Computed values

bare Ru(0001) slab, reaction TiCl4 → TiCl4* (between the inhibitors) at a full inhibitor layer of bis(dimethylamino)dimethylsilane (bound by SiMe2(NMe2)2 → SiC6H17N2* + ½ H2; 1.9 per nm²), 1.57 nm² cell by r²SCAN+rVV10 (remark: not checked against measurements; other bonds change too; the inhibitors move aside, over an unknown barrier) -> reaction energy (from the separated reactants to the adsorbed products) -2.30 eV
reaction Mo((CH3)3CN)2* → Mo(CH3C(CH2)(CH3)N)((CH3)3CN)* + H* on Mo(321) by RPBE//rev-vdW-DF2 (remark: this method puts whole depositions too far uphill) -> reaction energy (each species adsorbed separately) -0.99 eV